Calculated properties

Task: estimate the HSE result for SrRu₂AsP [I4mm].
Answer: computed VBM–CBM gap 0.00 eV

Task: estimate the HSE result for Rb2UBr5F [Cm].
Answer: computed VBM–CBM gap 3.23 eV

Task: estimate the GW (G₀W₀@r²SCAN) result for AsOF [Cc].
Answer: computed VBM–CBM gap 7.10 eV

Q: What does r²SCAN give for Ce₃Tl₅ [Cmcm]?
A: The computed VBM–CBM gap is 0.00 eV.

Q: What does r²SCAN+rVV10 give for La₃Te₂S [C2/m]?
A: The computed VBM–CBM gap is 0.00 eV.

Task: estimate the r²SCAN result for La3Fe2Pd2Ge4 [Immm].
Answer: computed VBM–CBM gap 0.00 eV

Q: What does r²SCAN give for Mg2Fe3P [R-3m]?
A: The computed VBM–CBM gap is 0.00 eV.

Q: What does r²SCAN+rVV10 give for Rb₃CeDy₂S₆ [C2/m] (remark: 4f levels left out)?
A: The computed VBM–CBM gap is 0.77 eV.

Task: estimate the HSE result for ZnNiSi2O6 [C2/c].
Answer: computed VBM–CBM gap 5.29 eV

Task: estimate the HSE result for Cs4(HSeO4)(HSO4)3 [P1].
Answer: computed VBM–CBM gap 6.31 eV

Q: What does r²SCAN give for Rb3K(SeO3)2 [P-3m1]?
A: The computed VBM–CBM gap is 4.71 eV.

Task: estimate the GW (G₀W₀@r²SCAN) result for YNbIr₂Sb₂ [Pmn2₁].
Answer: computed VBM–CBM gap 0.93 eV

Q: What does HSE give for cubic antiperovskite Mg₃PN?
A: The computed VBM–CBM gap is 2.50 eV.

Q: What does r²SCAN give for Hf₆MnCo₅ [Cmmm]?
A: The computed VBM–CBM gap is 0.00 eV.

Q: What does HSE give for Sr₃Al₂Sb₄ [C2/c]?
A: The computed VBM–CBM gap is 1.08 eV.

Task: estimate the HSE result for K3Ag2FeCl9 [C2/m].
Answer: computed VBM–CBM gap 0.00 eV